orthorhombic Cr5Rh6Zn (Immm) was studied in r²SCAN, where its average Bader charge of Cr equals 0.85 e, its average Bader charge of Rh equals -0.75 e and its average Bader charge of Zn equals 0.29 e. Within r²SCAN, MgSeF6 (P21/c) is found to have an average Bader charge of Mg of 1.81 e, an average Bader charge of Se of 2.42 e and an average Bader charge of F of -0.71 e.